Computed values

At the r2SCAN shifted to the HSE06 gap with spin–orbit coupling level, RaTlBi (P3m1) shows a refractive index at long wavelengths of 5.64, an electronic permittivity of 31.8, a refractive index at 589 nm of 3.57, a birefringence at long wavelengths of 2.197, a birefringence at 589 nm of 0.009 and an onset of direct absorption at 1 per μm of 0.36 eV.
According to r²SCAN, SrRh<sub>4</sub>Si<sub>4</sub> (P4<sub>2</sub>/nmc) has a reflectance (450 nm) of 44 %, a reflectance (550 nm) of 49 %, a reflectance (633 nm) of 47 % and a reflectance (650 nm) of 46 %.